{"formula": "Mg4ZnS3Se2", "sg": "R3m", "case": "+0.5% equibiaxial strain in (0001)", "xc": "optPBE-vdW", "strain energy [meV/atom]": 0.339, "mean in-plane stress (negative in compression) [GPa]": 0.515}